{"compound": "α-cristobalite SiO2(101) with 4.9 single silanols per nm²", "system": "band of the O-H stretch of weakly hydrogen-bonded OH bonded to Si (the higher in wavenumber of 2 such; 2 modes per cell) at the reacting site after the step O-H* + HfCl4 → O-HfCl3* + HCl, 1.6 nm² cell", "method": "r2SCAN+rVV10", "remark": "such values missed their lab check in r2SCAN+rVV10; the product may have lower forms; rough for a hydrogen-bonded group", "anharmonic vibrational frequency in the Morse approximation [cm⁻¹]": 3589}